Task: estimate the HSE06 result for a Si vacancy near the interface of SiO2 on Si(110) (8.6 Å into the Si from interface 1, at a site bonded to 4 Si) (remark: one site in one model; this method missed its lab check).
Answer: thermodynamic transition level ε(0/-1) relative to the valence band maximum of amorphous SiO2 4.31 eV, separation between the amorphous SiO2 conduction-band edge and the 0/-1 trap level, EC − Et 3.16 eV, thermodynamic transition level ε(-1/-2) relative to the Si valence band maximum 0.91 eV, distance of the (-1/-2) trap level below EC of Si 0.21 eV, thermodynamic transition level ε(-1/-2) relative to the valence band maximum of amorphous SiO2 4.47 eV and separation between the amorphous SiO2 conduction-band edge and the -1/-2 trap level, EC − Et 3.00 eV

Task: estimate the HSE06 result for V_O near the SiO2/4H-SiC interface, polar (0001) and (000-1) faces (0.7 Å into the amorphous SiO2 from interface 2, the C face, (000-1), of 4H-SiC against SiO2, at a site bonded to 1 C + 1 Si) (remark: one site in one model; one charge is only metastable; the defect moves or rebonds away from this site; this method missed its lab check).
Answer: thermodynamic transition level ε(-1/-2) relative to the valence band maximum of amorphous SiO2 5.57 eV and separation between the amorphous SiO2 conduction-band edge and the -1/-2 trap level, EC − Et 1.90 eV

Task: estimate the HSE06 result for an O vacancy near the interface of SiO2 on the polar faces of GaN (1.8 Å into the amorphous SiO2 from interface 2, the N face, (000-1), of GaN against SiO2, at a site bonded to 1 Ga + 1 Si) (remark: one site in one model; a metastable level; the defect moves or rebonds away from this site; not converged with the cell's size; this method missed its lab check).
Answer: thermodynamic transition level ε(+1/0) relative to the valence band maximum of amorphous SiO2 2.38 eV and separation between the amorphous SiO2 conduction-band edge and the +1/0 trap level, EC − Et 5.10 eV

Q: What does HSE06 give for a regular Si atom (as a self-trapping site) near the interface of monoclinic HfO2(001) on amorphous SiO2 (0.6 Å into the amorphous SiO2 from interface 1, at a site bonded to 4 O) (remark: one site in one model; a metastable level; the carrier is trapped on other atoms nearby; this method missed its lab check)?
A: The thermodynamic transition level ε(+1/0) relative to the valence band maximum of amorphous SiO2 is 1.51 eV, the separation between the amorphous SiO2 conduction-band edge and the +1/0 trap level, EC − Et is 5.97 eV, the CTL (0/-1) relative to the m-HfO2 VBM is 5.68 eV, the thermodynamic transition level (0/-1) below the monoclinic HfO2 CBM is 0.01 eV, the thermodynamic transition level ε(0/-1) relative to the valence band maximum of amorphous SiO2 is 6.22 eV and the separation between the amorphous SiO2 conduction-band edge and the 0/-1 trap level, EC − Et is 1.25 eV.

Task: estimate the HSE06 result for an O vacancy near the interface of SiO2 on Si0.5Ge0.5(001) strained to Si (0.7 Å into the amorphous SiO2 from interface 2, at a site bonded to 2 Si) (remark: one site in one model; one charge is only metastable; includes a wider rearrangement of the stack; the carrier is trapped on other atoms nearby; not converged with the cell's size; this method missed its lab check).
Answer: thermodynamic transition level ε(-1/-2) relative to the valence band maximum of amorphous SiO2 5.56 eV and separation between the amorphous SiO2 conduction-band edge and the -1/-2 trap level, EC − Et 1.91 eV